Computed values

According to r2SCAN+rVV10, C6H8CdN10O4 (space group C2/c) has a formation energy of -0.3 eV per atom.
At the r2SCAN level, Pd2Ag3Au4 (space group C2/m) shows a formation energy of -0.1 eV per atom.
At the r2SCAN+U level, KPbCeBr6 (space group P-31c) shows a formation energy of -1.8 eV per atom.
At the r2SCAN level, Ti2MnIr2AgGa2 (space group P-4m2) shows a formation energy of -0.5 eV per atom.
According to r2SCAN, TaWMoMn (space group F-43m) has a formation energy of 0.0 eV per atom.
At the r2SCAN+rVV10 level, Tl2CdSnCl6 (space group R-3) shows a formation energy of -1.3 eV per atom.
According to r2SCAN+U+rVV10, Rb2CaMnCl6 (space group Fm-3m) has a formation energy of -2.2 eV per atom.
At the r2SCAN level, WMoRh (space group I4mm) shows a formation energy of 0.0 eV per atom.
According to r2SCAN, Ti3CTe3 (space group P21/m) has a formation energy of -0.8 eV per atom.
At the r2SCAN level, Ce4GaSbS9 (space group Aea2) shows a formation energy of -1.8 eV per atom.
At the r2SCAN level, ErLu2N3 (space group P-3m1) shows a formation energy of -2.1 eV per atom.
At the r2SCAN level, Hf2PdPt3 (space group Pmc21) shows a formation energy of -1.1 eV per atom.
According to r2SCAN+rVV10, Cs3O (space group P63/mcm) has a formation energy of -0.9 eV per atom.
At the r2SCAN level, TiMnGa2 (space group P4/mmm) shows a formation energy of -0.4 eV per atom.
At the r2SCAN level, SrPdP6 (space group C2/m) shows a formation energy of -0.5 eV per atom.
At the r2SCAN+rVV10 level, CrO3 (space group C2/c) shows a formation energy of -1.6 eV per atom. Experimentally, CrO3 (Ama2) has a formation enthalpy of -140.9 kcal/mol, or -1.528 eV/atom (298 K).